LDA on r²SCAN+rVV10 geometries predicts that a free-standing (001) slab of tetragonal (P42/nmc) Hf₀.₅Zr₀.₅O₂ with 6 cation layers (indexing cell: 3.6 × 3.6 × 5.2 Å, cation order: alternating Hf/Zr planes, surface cell: 1×2, adsorbates: none) (remark: not checked against measurements) has an energy of the crystal that it was cut from relative to the bulk monoclinic (P21/c) phase of 84.5 meV per cation.
LDA on r²SCAN+rVV10 geometries predicts that a free-standing (011) film of 8 cation layers cut from non-polar orthorhombic (Pbcn) ZrO2 (indexed on a 5.0 × 5.6 × 5.2 Å cell, with 2 H2O taken up on each face per 38 Å² cell) (remark: not checked against measurements) has an energy of the crystal that it was cut from relative to the bulk monoclinic (P21/c) phase of 198.1 meV per cation.
r²SCAN on r²SCAN+rVV10 geometries gives an unsupported (111) nanosheet comprising 5 cationic layers of orthorhombic Pca21-HfO₂ (1×2 slab, polar c axis, OH⁻ and H⁺ adsorbed on the positive and negative faces respectively, 1 of each per 90 Å² cell) (remark: not checked against measurements) an energy of the crystal that it was cut from relative to the bulk monoclinic (P21/c) phase of 61.7 meV per cation.